DFT results

We ran r²SCAN on Sc7InN8 (C2/m) and found that its conduction-band effective mass is 0.35 m0.